Simulation summary

α-cristobalite SiO2(101) with 4.9 Si-H per nm², Mo(CO)6 adsorbed, 1.63 nm² cell by ωB97M-V//r²SCAN+rVV10 (remark: not checked against measurements) => adsorption energy of the intact molecule, negative when bound -0.44 eV
amorphous Si2N2O slab bearing NH2 (1.7 nm⁻²), OH (3.4 nm⁻²) and NH (3.4 nm⁻²), reaction N-H* + Ru(dmbd)(CO)3 → N-Ru(CO)3(dmbd·H)* (Ru(dmbd)(CO)3 = tricarbonyl(2,3-dimethylbutadiene)ruthenium), 1.18 nm² supercell, gas pressure 10 Pa by transition-state theory on rev-vdW-DF2//r²SCAN+rVV10 (remark: this method missed its lab check on sticking probabilities; a lower path may exist; its edge-sharing tetrahedra may be unusually reactive; one patch of a glass that a learned potential made; the slab has a lower form; with estimated vibrations) => common logarithm of the forward reaction rate coefficient (per second, from the adsorbed state) at 250 °C -4.3
amorphous MoO3 surface bearing 4.1 OH groups per square nanometer, a model of the native oxide on Mo metal, reaction Hf(MeCp)2Me2 → HfC13H17* + CH3* (Hf(MeCp)2Me2 = dimethylbis(methylcyclopentadienyl)hafnium), 1.46 nm² supercell, gas pressure 10 Pa by transition-state theory on HSE06-D3(BJ)//r²SCAN+rVV10 (remark: r2SCAN+rVV10 missed its lab check on sticking probabilities; a higher saddle may lie on the way; a spin crossing wasn't calculated; its electronic state is in doubt; one patch of a glass that a learned potential made; the path was followed in a higher electronic state; the product isn't quite the equation's; with estimated vibrations) => log10 of the net turnover frequency in s⁻¹ at 150 °C, neglecting competing reactions 2.9, log10 of the net turnover frequency in s⁻¹ at 250 °C, neglecting competing reactions 2.0, log10 of the net turnover frequency in s⁻¹ at 350 °C, neglecting competing reactions 1.4, log10 of the net turnover frequency in s⁻¹ at 450 °C, neglecting competing reactions 1.0
Ge(100)-(2×1), with one H on each dimer atom versus amorphous SiO2 with 4.1 OH per nm², initial uptake of tricarbonyl(trimethylenemethane)ruthenium with no inhibitor, precursor at 10 Pa by transition-state theory on rev-vdW-DF2//r²SCAN+rVV10 (no better than guessing on published processes) (remark: this method missed its lab check on sticking probabilities; first steps on ideal surfaces, not a film's selectivity; one patch of a glass that a learned potential made; the reference surface relaxed to a lower form; the slab has a lower form; this approach missed its lab check on selectivity) => decadic logarithm of the rate of uptake on H-terminated Ge normalised to that on SiO2 (150 °C) -6.2
bare Mo(110), H2 adsorbed on a full inhibitor layer of N,N-dimethylaniline (bound by PhNMe2 → C8H10N* + ½ H2; 2.0 per nm²), 1.54 nm² cell by RPBE//r²SCAN+rVV10 (remark: r2SCAN+rVV10 missed its lab check on layers' densities and losses) => adsorption energy of the intact molecule, negative when bound 0.04 eV
β-Si3N4(0001) with 6.0 OH and 6.0 NH per nm², carrying the product of Ru(chd)(CO)3 → Ru(chd)(CO)2* + CO, H2 adsorbed, 1.50 nm² supercell, gas pressure 10 Pa by transition-state theory on HSE06-D3(BJ)//r²SCAN+rVV10 (remark: not checked against measurements; the reference surface relaxed to a lower form; the slab has a lower form) => log10(θ) at adsorption-desorption equilibrium for the intact molecule, 250 °C, reactions ignored -7.7
clean (0001) facet of Ru, reaction C3H7O* + H2 → iPrOH + H* at a full inhibitor layer of isopropanol (bound by iPrOH → C3H7O* + ½ H2; 3.8 per nm²), in-plane cell area 1.57 nm² by RPBE//r²SCAN+rVV10 (remark: r2SCAN+rVV10 missed its lab check on layers' densities and losses; a lower path may exist; the adsorbed molecule has a nearly broken bond) => activation barrier relative to the adsorbed state 0.37 eV
Co native oxide surface model: wurtzite CoO(0001), 5.7 OH/nm², all bridging, reaction MoCl5 → MoCl4* + Cl* at a full inhibitor layer of butylphosphonic acid (bound by BuPO3H2 → PC4H10O3* + H*; 2.8 per nm²), less one molecule per cell,, 1.40 nm² supercell, gas pressure 10 Pa by transition-state theory on HSE06-D3(BJ)//r²SCAN+rVV10 (remark: not checked against measurements; from a constrained structure, not a true saddle; its electronic state is in doubt; with estimated vibrations) => kB T² d ln k/dT for the reaction from the adsorbed state at 400 °C 0.03 eV, common logarithm of the forward reaction rate coefficient (per second, from the adsorbed state) at 400 °C 13.0, base-10 logarithm of the per-site forward rate in s⁻¹ at 400 °C, assuming no reverse reaction 4.1
clean (111) facet of Rh, HfCl4 adsorbed on a full inhibitor layer of (dimethylamino)trimethylsilane (bound by SiMe3(NMe2) → SiC5H14N* + ½ H2; 2.0 per nm²), in-plane cell area 0.99 nm² by r²SCAN+rVV10 (remark: it binds more strongly between the inhibitors; r2SCAN+rVV10's magnetism here may be an artefact) => shortest Cl–Rh distance between the molecule and the surface (Cl in the molecule, Rh in the surface) 3.14 Å, precursor Hf height above the top non-hydrogen atom of the undisturbed layer 0.4 Å, adsorbate net charge from Bader analysis -0.07 e
clean C54-TiSi2(001) surface, reaction [C2H5O]* + MoO2Cl2 → Cl* + [C2H5O]MoO2Cl at a full inhibitor layer of ethanol (bound by EtOH → C2H5O* + H*; 5.1 per nm²), 1.57 nm² supercell, gas pressure 10 Pa by transition-state theory on rev-vdW-DF2//r²SCAN+rVV10 (remark: not checked against measurements; from a constrained structure, not a true saddle; other bonds change too; the slab has a lower form; the top may be a constrained point on the way into the layer; with estimated vibrations) => log10 of the net turnover frequency in s⁻¹ at 250 °C, neglecting competing reactions -3.5, log10 of the net turnover frequency in s⁻¹ at 400 °C, neglecting competing reactions -3.2, log10 of the net turnover frequency in s⁻¹ at 550 °C, neglecting competing reactions -3.0
clean (110) facet of W, reaction [C6H6N]* + WF6 → F* + [C6H6N]WF5* at a full inhibitor layer of aniline (bound by aniline → C6H6N* + ½ H2; 2.7 per nm²), in-plane cell area 1.48 nm² by r²SCAN+rVV10 (remark: not checked against measurements; from a constrained structure, not a true saddle; the adsorbed precursor is ionized, so this holds only at about one per cell) => activation barrier relative to the adsorbed state 1.21 eV
amorphous HfO2 surface with 6.7 F atoms per nm², reaction Ru(tmm)(CO)3 → Ru(tmm)(CO)2* + CO (Ru(tmm)(CO)3 = tricarbonyl(trimethylenemethane)ruthenium) at a full inhibitor layer of aniline (bound by aniline → aniline*; 3.3 per nm²), less one molecule per cell,, 1.19 nm² supercell, gas pressure 10 Pa by transition-state theory on r²SCAN+rVV10 (remark: not checked against measurements; one patch of a glass that a learned potential made; the slab has a lower form; with estimated vibrations) => kB T² d ln k/dT for the reaction from the adsorbed state at 250 °C 1.95 eV, log10 of the frequency factor for reaction of the adsorbed molecule in s⁻¹ at 250 °C 12.7, common logarithm of the forward reaction rate coefficient (per second, from the adsorbed state) at 250 °C -6.1, log10 of the reverse rate constant in s⁻¹ at 250 °C 9.3, log10 γ (γ = reaction probability per collision) at 250 °C -17.6
clean (111) facet of Cu, reaction Ta(NtBu)(NMe2)3 → Ta(NtBu)(NMe2)2* + NMe2* (Ta(NtBu)(NMe2)3 = (tert-butylimido)tris(dimethylamido)tantalum) at a full inhibitor layer of aniline (bound by aniline → C6H6N* + ½ H2; 5.4 per nm²), less one molecule per cell,, 1.48 nm² supercell, gas pressure 10 Pa by transition-state theory on rev-vdW-DF2//r²SCAN+rVV10 (remark: not checked against measurements; a surface atom is drawn up, over an unknown barrier; from a constrained structure, not a true saddle; the inhibitors move aside, over an unknown barrier; with estimated vibrations) => common logarithm of the forward reaction rate coefficient (per second, from the adsorbed state) at 250 °C -17.9
clean (0001) facet of Co, MoO2Cl2 adsorbed on a full inhibitor layer of butylphosphonic acid (bound by BuPO3H2 → PC4H10O3* + ½ H2; 5.4 per nm²), 1.47 nm² supercell, gas pressure 10 Pa by transition-state theory on optB88-vdW//r²SCAN+rVV10 (remark: not checked against measurements; with estimated vibrations) => log10(θ) at adsorption-desorption equilibrium for the intact molecule, 400 °C, reactions ignored -9.6
Si(100)-(2×1), with one H on each dimer atom, carrying the product of Ru(PhEt)(Et-chd) → Ru(PhEt)* + Et-chd, reaction RuH(PhEt)* + H2 → RuH(H2)* + PhEt, 1.18 nm² supercell, gas pressure 10 Pa by transition-state theory on HSE06-D3(BJ)//r²SCAN+rVV10 (remark: not checked against measurements; a lower path may exist; the precursor's own reaction is doubtful; the products lie above the transition state) => kB T² d ln k/dT for the reaction from the adsorbed state at 250 °C 1.25 eV, common logarithm of the forward reaction rate coefficient (per second, from the adsorbed state) at 250 °C 0.1, log10 γ (γ = reaction probability per collision) at 250 °C -13.2
bare TaN(100) (cubic, distorted), reaction MoCl5 → MoCl4* + Cl*, in-plane cell area 1.54 nm² by optB88-vdW//r²SCAN+rVV10 (remark: r2SCAN+rVV10 missed its lab check on barriers; from a constrained structure, not a true saddle; includes a rearrangement of the surface; its electronic state is in doubt; the ideal slab's distortion is peculiar to this cell) => activation barrier relative to the adsorbed state 0.74 eV
TiN (100), bare, H2 adsorbed on a full inhibitor layer of iodoethane (bound by EtI → C2H5* + I*; 1.7 per nm²), in-plane cell area 1.78 nm² by RPBE//r²SCAN+rVV10 (remark: r2SCAN+rVV10 missed its lab check on layers' densities and losses) => adsorption energy of the intact molecule, negative when bound 0.08 eV
disordered RuO2 layer on Ru(0001), with 3.8 OH per nm² (a model of ruthenium's native oxide), reaction O-H* + HfCp(OMe)3 → O-Hf(C5H5)(OMe)2* + MeOH (HfCp(OMe)3 = (cyclopentadienyl)trimethoxohafnium), 1.57 nm² cell, gas at 10 Pa by transition-state theory on r²SCAN+rVV10 (remark: this method missed its lab check on sticking probabilities; a by-product's leaving isn't counted; a structure isn't fully relaxed; assumes that the by-product leaves before the product settles; includes a change of the surface's moments; includes a rearrangement of the surface; no saddle was found; one patch of a glass that a learned potential made; the path is probably at a poor site; with estimated vibrations) => log10 of the net turnover frequency in s⁻¹ at 150 °C, neglecting competing reactions -4.6, log10 of the net turnover frequency in s⁻¹ at 250 °C, neglecting competing reactions -0.4, log10 of the net turnover frequency in s⁻¹ at 350 °C, neglecting competing reactions 2.3, log10 of the net turnover frequency in s⁻¹ at 450 °C, neglecting competing reactions 2.9
amorphous Al2O3 with 7.2 OH per 100 Å² of surface, WOCl4 adsorbed on a full inhibitor layer of aniline (bound by aniline + OH* → C6H6N* + H2O; 4.5 per nm²), 1.11 nm² supercell, gas pressure 10 Pa by transition-state theory on HSE06-D3(BJ)//r²SCAN+rVV10 (remark: not checked against measurements; its electronic state is in doubt; one patch of a glass that a learned potential made; the slab has a lower form; with estimated vibrations) => log10(θ) at adsorption-desorption equilibrium for the intact molecule, 400 °C, reactions ignored -9.7
O-MoOF3*-bearing hydroxylated monoclinic ZrO2(-111) (4.5 bridging OH per nm²), from O-H* + MoOF4 → O-MoOF3* + HF, reaction MoOF3* + H2 → MoHF3(OH)*, 1.33 nm² supercell, gas pressure 10 Pa by transition-state theory on r²SCAN+rVV10 (remark: not checked against measurements; includes a rearrangement of the surface; with estimated vibrations) => log10 of the frequency factor for reaction of the adsorbed molecule in s⁻¹ at 250 °C 12.0, common logarithm of the forward reaction rate coefficient (per second, from the adsorbed state) at 250 °C -1.2
bare CoSi2(111), ending in a Si-Co-Si trilayer, reaction MoO2Cl2 → MoO2Cl* + Cl* at a full inhibitor layer of (dimethylamino)trimethylsilane (bound by SiMe3(NMe2) → SiC5H14N* + H*; 2.7 per nm²), 1.10 nm² cell, gas at 10 Pa by transition-state theory on optB88-vdW//r²SCAN+rVV10 (remark: not checked against measurements; from a constrained structure, not a true saddle; the inhibitors move aside, over an unknown barrier; the top may be a constrained point on the way into the layer; with estimated vibrations) => kB T² d ln k/dT for the reaction from the adsorbed state at 400 °C 0.68 eV, common logarithm of the forward reaction rate coefficient (per second, from the adsorbed state) at 400 °C 5.7, log10 of the reverse rate constant in s⁻¹ at 400 °C 2.3, base-10 logarithm of the per-site forward rate in s⁻¹ at 400 °C, assuming no reverse reaction -2.7
Ge(100)-(2×1), with one H on each dimer atom, reaction HfCl4 → HfCl3* + Cl*, 1.28 nm² cell by optB88-vdW//r²SCAN+rVV10 (remark: r2SCAN+rVV10 missed its lab check on barriers) => activation barrier relative to the adsorbed state 1.50 eV, ΔE‡ relative to the separated reactants 0.87 eV
clean (111) facet of Pt, reaction C6H17N2Si* → CH2* + C5H15N2Si* at a full inhibitor layer of bis(dimethylamino)dimethylsilane (bound by SiMe2(NMe2)2 → SiC6H17N2* + ½ H2; 1.2 per nm²), in-plane cell area 1.67 nm² by r²SCAN+rVV10 => Bader charge on the reacting Si atom in the transition state 2.81 e, Bader charge on the reacting C atom in the transition state -0.70 e